Relaxed structures from a DFT study of the aqueous cleavage of the Si-O bond of Si(OH)3-OH by OH⁻; 4 further explicit waters

They can include metastable forms and fragments. Learned potentials proposed many of the starting structures.

The reactants' complex (13 H, 9 O and 1 Si atoms, charge -1, singlet), relaxed in B3LYP-D4 in a continuum of water:
23
pbc="F F F"
O 1.381 -0.725 -0.549
Si 1.034 0.43 -1.588
O -0.208 0.016 -2.611
O 0.676 1.883 -0.876
O 2.295 0.857 -2.58
O 2.085 0.032 1.862
O -0.607 -2.116 0.393
O -2.404 -0.535 -0.989
O -1.557 1.543 0.725
O -0.59 -0.278 2.488
H 0.201 -1.642 -0.006
H -1.049 -0.212 -2.148
H -0.111 1.867 -0.283
H 2.857 0.134 -2.89
H 2.38 0.954 1.81
H -0.709 -1.046 1.885
H -0.422 -3.066 0.352
H -1.908 -1.234 -0.503
H -2.296 0.254 -0.416
H -2.043 2.264 1.152
H 1.862 -0.228 0.909
H -1.245 0.945 1.457
H 0.378 -0.095 2.405

The products' complex (13 H, 9 O and 1 Si atoms, charge -1, singlet), relaxed in B3LYP-D4 in a continuum of water:
23
pbc="F F F"
O 0.033 0.618 -2.47
Si 1.119 0.94 -1.253
O 2.254 1.938 -1.938
O 0.419 1.533 0.048
O -1.89 0.575 0.742
O -0.436 -1.171 2.379
O 1.472 0.841 2.355
O 2.015 -0.424 -0.964
O -1.891 -1.082 -1.385
O 0.263 -2.355 -0.048
H -0.714 0.031 -2.215
H 2.022 2.876 -1.989
H -1.014 1.019 0.466
H -2.518 1.288 0.929
H -1.114 -0.614 1.937
H 2.378 0.541 2.19
H 1.122 1.132 1.452
H 1.476 -1.178 -0.62
H 0.316 -0.54 2.484
H -2.103 -0.494 -0.615
H -2.738 -1.363 -1.76
H 0.049 -2.017 0.855
H -0.519 -2.095 -0.579

An intermediate (13 H, 9 O and 1 Si atoms, charge -1, singlet), relaxed in B3LYP-D4 in a continuum of water:
23
pbc="F F F"
O 0.263 0.697 -2.238
Si 1.101 0.441 -0.69
O 0.644 -1.197 -0.752
O 2.602 0.886 -1.334
O 0.084 1.599 0.035
O 1.857 0.181 0.889
O -2.472 0.473 0.476
O -2.362 -0.136 -2.304
O -1.128 -1.847 1.31
O 0.426 -0.363 3.088
H 0.199 1.629 -2.489
H 0.179 -1.424 -1.571
H 2.563 1.044 -2.288
H 0.341 1.8 0.947
H 1.003 -0.157 2.299
H -1.643 0.979 0.322
H -1.415 0.146 -2.353
H -2.577 0.026 -1.361
H 2.627 -0.403 0.855
H -0.499 -1.717 0.563
H -2.138 -0.385 0.826
H -0.655 -1.43 2.066
H 0.999 -0.842 3.705
